DFT results

SrMg2Sn (P4/nmm, #129) / DFT-r2SCAN / DOS(E_F) 0.20 per eV per atom
Ti5NbRh4 (P4/mmm, #123) / DFT-r2SCAN / DOS(E_F) 0.95 per eV per atom